[optB88-vdW] tetragonal NbSi2Ta2 [P4/mbm]: density of electronic states g(E) within roughly 0.4 eV on either side of the Fermi level = 0.562 states/eV per atom, ΔE_mix vs. P4/mbm Nb3Si2 and P4/mbm Ta3Si2 = 15.78 meV/atom